{"compound": "amorphous InGaZnO4 with 6.9 OH/nm²", "system": "band of the O-H stretch of hydrogen-bonded OH bonded to Ga and Hf (one mode per cell) at the reacting site after the step O-HfCl3* + H2O → O-HfCl2(OH)* + HCl (earlier: HfCl4 binds at O-H and loses Cl as HCl), cell area 1.2 nm²", "method": "r2SCAN+rVV10", "remark": "not checked against measurements; one small patch, and a learned potential made the glass; other bonds also changed, which the equation doesn't show; the product may have lower forms", "IR intensity per cell with the field normal to the surface [km/mol]": 5.0}
{"compound": "amorphous SiO2 with 4.1 OH/nm²", "system": "band of the Si-O stretch of OH bonded to Si (mixed with the motion of the slab's own bonds; the lower in wavenumber of 2 such; one mode per cell) at the reacting site before the step O-H* + (O)2Hf(C5H5)(NMe2)* → (O)3Hf(C5H5)* + HNMe2 (earlier: HfCp(NMe2)3 binds at O-H and loses NMe2 as HNMe2, then the grafted group loses NMe2 as HNMe2 to another O-H), cell area 1.5 nm²", "method": "PBEsol", "remark": "not checked against measurements; one small patch, and a learned potential made the glass; rough, from few k-points", "in-plane infrared intensity Ix + Iy per cell [km/mol]": 240}